## Pb2CdF6 (space group P-3m1)
DFT (r2SCAN) results
E_f: -2.52 eV per atom

## KZnBe3F9 (space group P-6c2, hexagonal)
DFT (r2SCAN) results
total magnetic moment per atom: 0.00 Bohr magnetons per atom

## LaCuGeTe2Se (space group Cmcm)
r2SCAN+rVV10 results
remark: without LO-TO splitting
highest optical phonon frequency at Γ: 167 cm^-1

## MgTiN2 (space group Pmmn)
DFT (r2SCAN) results
V/N: 11.6 Å^3/atom

## indium(III) chloride (space group C2/m, monoclinic)
derived from G0W0@r2SCAN results
calculated Eg (G0W0): 6.08 eV

## RbPb(CO3)F (space group P-6m2, hexagonal)
DFT (r2SCAN) results
r2SCAN electronic dielectric constant: 3.03

## TlI-type tin monosulfide
r2SCAN+rVV10 results
calculated direct band gap: 0.91 eV
lab value: SnS (orthorhombic, Pnma): smallest direct gap = 1.3 eV (bulk)

## Li11Si6As5Te22 (space group C2, monoclinic)
r2SCAN+rVV10 results
V/N: 28.2 Å^3/atom

## BaNb6S8 (space group P-3, trigonal)
r2SCAN+rVV10 results
E_f: -1.42 eV per atom

## CoSCl8 (space group I2_12_12_1, orthorhombic)
DFT-LDA results
TD-DFT reflectivity R at λ = 58.4 nm: 9.4 %
TD-DFT reflectivity R at λ = 30.4 nm: 0.33 %
attenuation length at a wavelength of 58.4 nm from time-dependent DFT: 9.8 nm
attenuation length at a wavelength of 30.4 nm from time-dependent DFT: 175.7 nm

## TaMoS4 (space group Pmma, orthorhombic)
r2SCAN, for the best-conducting or the mean polarisation results
Epl of the lowest plasmon mode (best-conducting or average polarization): 0.91 eV

## Pd2CuZn (space group Fm-3m)
DFT (r2SCAN) results
total magnetic moment per atom: 0.00 Bohr magnetons per atom